DFT results

At the SG4 level, a VMo₃Ga₂C₂(112̄0) slab (No. 156) (7.5 Å film) shows a mean density of states in a window of roughly ±0.2 eV centred on EF of 0.730 states/eV per atom.
According to PET-OMat-S (machine-learned potential), Ca₃NiAl₃Si₂ (No. 189) has a Hill shear modulus of 56.23 GPa, a modulus of elasticity (Hill average) of 132.5 GPa, an elastic stiffness c11 of 131.1 GPa, an elastic stiffness c12 of 30.78 GPa, an elastic stiffness c13 of 40.74 GPa and an elastic stiffness c33 of 131.6 GPa.
According to r2SCAN meta-GGA, Tl₂ReCl₆ (No. 225) (remark: not the ground state) has a maximum spin magnetic moment on a single atom of 2.038 Bohr magnetons.
According to DFT (PBEsol), Fe₆CoPd₅ (No. 71) has an average volume per atom of 12.8 A^3/atom.